DFT results

At the r²SCAN level, Ti2CoRh [No. 225] shows a Ti 3d electron count per atom (filled states) of 2.9, a centroid of the occupied Ti 3d PDOS (EF = 0) of -2.51 eV, a Co 3d electron count per atom (filled states) of 7.8, a centroid of the occupied Co 3d PDOS (EF = 0) of -2.66 eV, a Rh 4d electron count per atom (filled states) of 8.2 and a centroid of the occupied Rh 4d PDOS (EF = 0) of -3.86 eV. At the r²SCAN+U level, Ba2Mo3O10 [No. 12] shows a Ba 5p electron count per atom (filled states) of 5.9, a normalized first moment of the occupied Ba 5p projected density of states about the VBM of -11.88 eV, a Mo 4d electron count per atom (filled states) of 3.4, a normalized first moment of the occupied Mo 4d projected density of states about the VBM of -5.11 eV, an O 2p electron count per atom (filled states) of 4.9 and a normalized first moment of the occupied O 2p projected density of states about the VBM of -3.79 eV.